compound	system	method	remark	molecular adsorption energy (negative if bound) [eV]
OH-terminated amorphous SiO$_{2}$ (4.1 OH nm⁻²)	tetrakis(dimethylamido)titanium adsorbed on a full inhibitor layer of bis(dimethylamino)dimethylsilane (bound by SiMe2(NMe2)2 + H* → SiC4H12N* + C2H7N; 2.1 per nm²), cell footprint 1.45 nm²	r2SCAN+rVV10	not checked against measurements; one patch of a glass that a learned potential made; the slab has a lower form	-0.71